First-principles data

Cs3LaIn2S6 [No. 8] by r²SCAN => static k value 14
GaAs (gallium arsenide) [No. 136], ε_biax = +3.6% in the (001) plane by AM05 => lowest optical phonon frequency at Γ (imaginary shown as negative) 42.28 cm-1
ZrSi (zirconium monosilicide) [No. 63] by MACE-MPA-0 (machine-learned potential) (remark: doubtful: it relaxed to a cell whose proportions differ from the given one's by over 8%) => heat of formation -0.5 eV per atom; vs experimental value: ZrSi (FeB type, Pnma): formation enthalpy -37 kcal/mol (298 K)
CaV2O6 (calcium metavanadate) [No. 12], (001) biaxial strain, ε∥ = -4.5%, ε⊥ = 0 by r2SCAN+D3(BJ)-ATM => average high-frequency dielectric constant 3.991, orientationally averaged refractive index in the long-wavelength limit 1.998